First-principles data

[G0W0 from r2SCAN] Co3TaSc2 (space group P-3m1, trigonal), start: r²SCAN: inelastic lifetime τ of 2 eV electrons in the G0W0 approximation = 8.4 fs, G₀W₀ IMFP for 2 eV electrons = 1.9 nm, G0W0 quasiparticle lifetime of holes 2 eV below the Fermi level = 9.5 fs, hole IMFP at 2 eV (G0W0) = 1.4 nm, G₀W₀ IMFP for 5 eV electrons = 0.7 nm
[G0W0 from r2SCAN] AlTa3 (space group Pm-3n, cubic): inelastic lifetime τ of 2 eV electrons in the G0W0 approximation = 5.8 fs, G₀W₀ IMFP for 2 eV electrons = 3.6 nm, G₀W₀ IMFP for 5 eV electrons = 0.6 nm, G0W0 quasiparticle lifetime of holes 2 eV below the Fermi level = 3.7 fs, hole IMFP at 2 eV (G0W0) = 1.0 nm
[G0W0 from r2SCAN] A15 AuTi3: inelastic lifetime τ of 2 eV electrons in the G0W0 approximation = 3.42 fs, G₀W₀ IMFP for 2 eV electrons = 0.8 nm, G₀W₀ IMFP for 5 eV electrons = 0.4 nm, G0W0 quasiparticle lifetime of holes 2 eV below the Fermi level = 2.1 fs, hole IMFP at 2 eV (G0W0) = 0.8 nm
[G0W0 from r2SCAN] Mo3TlS3 (space group P6_3/m, hexagonal): inelastic lifetime τ of 2 eV electrons in the G0W0 approximation = 28.3 fs, G₀W₀ IMFP for 2 eV electrons = 7.0 nm, G₀W₀ IMFP for 5 eV electrons = 0.9 nm